Computed values

With r²SCAN+rVV10, we obtain for a free-standing (110) film of 6 cation layers cut from tetragonal (P42/nmc) ZrO2 (indexed on a 3.6 × 3.6 × 5.2 Å cell, with 2 NH3 taken up on each face per 26 Å² cell) (remark: the same calculation in HSE06 missed its lab check; it may have no barrier to the lower form; sensitive to the arrangement of H; only metastable; the k-mesh can miss a band edge) an ionization energy (IE) from the bulk VBM to the mean vacuum level of the two faces of 5.47 eV. With one-shot HSE06 on r²SCAN+rVV10 orbitals and geometries, we obtain for a free-standing (100) film of 7 cation layers cut from body-centred tetragonal (P42/mnm) GaN (hkl relative to a 5.5 Å × 5.5 Å × 3.2 Å cell, unpassivated) (remark: this method missed its lab check; the k-mesh can miss a band edge) an ionization energy (IE) from the bulk VBM to the mean vacuum level of the two faces of 6.48 eV. Calculations on a free-standing (100) film of 6 cation layers cut from polar orthorhombic (Pca21) HfO2 (polar axis c, with 1 HCl taken up on each face per 25 Å² cell) with r²SCAN+rVV10 (remark: not checked against measurements; sensitive to the arrangement of H; the k-mesh can miss a band edge) yield an IP (average of both sides) of 7.76 eV, an E_ea averaged over the two sides of 3.46 eV and a theoretical bandgap energy (counting any surface states) of 4.30 eV. Calculations on a free-standing (112) film of 6 cation layers cut from anatase (I41/amd) TiO2 (with 3 H2O taken up on each face per 29 Å² cell) with r²SCAN+rVV10 (remark: the same calculation in HSE06 missed its lab check; some molecules are loosely bound and turn easily; sensitive to the arrangement of H; the k-mesh can miss a band edge) yield an ionization energy (IE) from the bulk VBM to the mean vacuum level of the two faces of 7.07 eV. Calculations on a free-standing Hf₀.₅Zr₀.₅O₂ slab (parent phase: monoclinic P21/c, orientation: (1̄11), cation layers: 3) (alternating planes of hafnium and zirconium, uptake of 4 H₂O per 44 Å² cell on each face) with one-shot HSE06 on r²SCAN+rVV10 orbitals and geometries (remark: not checked against measurements; some molecules are loosely bound and turn easily; sensitive to the arrangement of H; the k-mesh can miss a band edge) yield an IP (average of both sides) of 6.36 eV, an E_ea averaged over the two sides of 0.65 eV and a theoretical bandgap energy (counting any surface states) of 5.71 eV. Calculations on a free-standing (101) film of 6 cation layers cut from rutile (P42/mnm) SnO2 (at -2% biaxial strain, bare) with one-shot HSE06 on r²SCAN+rVV10 orbitals and geometries (remark: this method missed its lab check; the k-mesh can miss a band edge) yield an ionization energy (IE) from the bulk VBM to the mean vacuum level of the two faces of 8.76 eV. Calculations on a free-standing θ-Al₂O₃(001) slab (C2/m) with 6 cation layers (indexed using lattice parameters 11.8, 2.9 and 5.6 Å, 2×1 simulation cell, 1 H₂O per 34 Å² added to each of the two surfaces) with r²SCAN+rVV10 (remark: the same calculation in HSE06 missed its lab check; sensitive to the arrangement of H; the k-mesh can miss a band edge) yield an ionization energy (IE) from the bulk VBM to the mean vacuum level of the two faces of 7.00 eV. With one-shot HSE06 on r²SCAN+rVV10 orbitals and geometries, we obtain for an unsupported (101̄0) nanosheet of 6 cation layers taken from the wurtzite polymorph of ZnO (P6_3mc) (1 adsorbed H₂O per face in a 2×1 cell (34 Å²)) (remark: not checked against measurements; sensitive to the arrangement of H; the k-mesh can miss a band edge) an IP (average of both sides) of 6.97 eV, an E_ea averaged over the two sides of 4.14 eV and a theoretical bandgap energy (counting any surface states) of 2.83 eV.